First-principles data

PBEsol on r2SCAN geometries run on free monolayer of h-BN, one impact of a neutral 25 eV Ne atom, incident along the normal, on a line that passes 0.71 Å from B at the top and 0.73 Å from N at the top, slab at 0 K, at the moment of the greatest force on the projectile (remark: not checked against measurements; one trajectory, not a mean) finished: potential energy change ΔE_pot from the resting slab and far-off projectile = 12.13 eV
PBEsol on r2SCAN geometries run on fluorinated monoclinic HfO2(-111), with 18.3 F per nm², after adding 6.1 HF per nm², one impact of a neutral 50 eV Ar atom, along the normal, aimed 0.1 Å from the highest Hf atom, closest distance of the line 1.11 Å to F 1.6 Å above the top and 1.72 Å to F 1.2 Å above the top, with the slab at 0 K, when the force on the projectile is greatest (remark: not checked against measurements; one trajectory, not a mean) finished: potential energy change ΔE_pot from the resting slab and far-off projectile = 24.58 eV
RPBE on r2SCAN geometries run on β-Si3N4(0001) with 6.0 NH2 and 6.0 NH per nm², after 6.0 exchanges per nm² of NH2 for Cl, one impact of a neutral 25 eV Ar atom, incident along the normal, on a line that passes 0.08 Å from H 0.7 Å above the top and 0.49 Å from N 0.1 Å below the top, slab at 0 K, at the moment of the greatest force on the projectile (remark: not checked against measurements; one trajectory, not a mean) finished: potential energy change ΔE_pot from the resting slab and far-off projectile = 12.34 eV
DFT-r2SCAN run on mixed H/Br-terminated Si(111) obtained by exchanging 7.8 H per nm² for Br on the fully H-capped top Si atoms, one impact of a neutral 25 eV Ar atom, θ = 0°, impact point 0.1 Å from the uppermost Si atom, impact parameter 0.10 Å to an Br at +2.2 Å and 0.10 Å to an Si at 0 Å relative to the top, T_s = 0 K, at the instant of maximum projectile force (remark: not checked against measurements; one trajectory, not a mean) finished: potential energy change ΔE_pot from the resting slab and far-off projectile = 17.80 eV
PBEsol on r2SCAN geometries run on bare (110) face of Mo, one impact of a neutral 25 eV Cl atom, snapshot at peak force on a projectile launched straight down at a 0 K slab, toward a spot 0.1 Å from the highest Mo atom, on a line 0.10 Å from a top Mo and 1.47 Å from another Mo 2.1 Å below the top (remark: not checked against measurements; one trajectory, not a mean) finished: potential energy change ΔE_pot from the resting slab and far-off projectile = 17.59 eV
DFT-r2SCAN run on bare (100)-oriented TiN surface, one impact of a neutral 25 eV Kr atom, perpendicular impact, aimed 1.08 Å laterally from a surface N at the very top and 1.12 Å from a Ti atom 0.2 Å beneath the top, 0 K slab, at the instant of greatest force on the projectile (remark: not checked against measurements; one trajectory, not a mean) finished: potential energy change ΔE_pot from the resting slab and far-off projectile = 12.11 eV
DFT-r2SCAN run on single WSe2 sheet, one impact of a neutral 25 eV Xe atom, incident along the normal, aimed at a point 0.1 Å from the highest W atom, on a line that passes 1.84 Å from Se at the top and 1.87 Å from Se at the top, slab at 0 K, at the moment of the greatest force on the projectile (remark: not checked against measurements; one trajectory, not a mean) finished: potential energy change ΔE_pot from the resting slab and far-off projectile = 14.75 eV
RPBE on r2SCAN geometries run on AlN(0001) with 3/4 ML NH2 and 1/4 ML NH3 on the Al top layer, one impact of a neutral 50 eV Ar atom, incident along the normal, on a line that passes 0.88 Å from H 0.5 Å above the top and 0.77 Å from H 0.3 Å above the top, slab at 0 K, at the moment of the greatest force on the projectile (remark: not checked against measurements; one trajectory, not a mean) finished: potential energy change ΔE_pot from the resting slab and far-off projectile = 13.76 eV
PBEsol on r2SCAN geometries run on amorphous SiO2 with 1.4 free OH per nm², one impact of a neutral 5 eV O atom, incident along the normal, on a line that passes 0.34 Å from O 0.6 Å below the top and 1.46 Å from Si 1.2 Å below the top, slab at 0 K, at the moment of the greatest force on the projectile (remark: not checked against measurements; one trajectory, not a mean; a learned potential made the glass) finished: potential energy change ΔE_pot from the resting slab and far-off projectile = 1.00 eV
RPBE on r2SCAN geometries run on amorphous Al2O3 with fluorine, reconstructed, one impact of a neutral 25 eV Ar atom, θ = 0°, impact point 0.1 Å from the uppermost Al atom, impact parameter 0.84 Å to an F at +1.3 Å and 0.10 Å to an Al at 0 Å relative to the top, T_s = 0 K, at the instant of maximum projectile force (remark: not checked against measurements; one trajectory, not a mean; a learned potential made the glass) finished: potential energy change ΔE_pot from the resting slab and far-off projectile = 7.00 eV
RPBE on r2SCAN geometries run on bare (100) face of Si0.5Ge0.5 reconstructed into a p(2×2) pattern of tilted dimers, one impact of a neutral 35 eV Ar atom, incident along the normal, aimed at a point 0.1 Å from the highest Si atom, on a line that passes 0.10 Å from Si 0.9 Å below the top and 1.97 Å from Ge 3.1 Å below the top, slab at 0 K, at the moment of the greatest force on the projectile (remark: not checked against measurements; one trajectory, not a mean) finished: potential energy change ΔE_pot from the resting slab and far-off projectile = 17.43 eV
PBEsol on r2SCAN geometries run on bare (100) face of W, one impact of a neutral 15 eV He atom, at normal incidence, lateral offsets 1.86 Å and 1.91 Å from two W atoms at the top, surface at 0 K, at F_max on the projectile (remark: not checked against measurements; one trajectory, not a mean) finished: potential energy change ΔE_pot from the resting slab and far-off projectile = 12.94 eV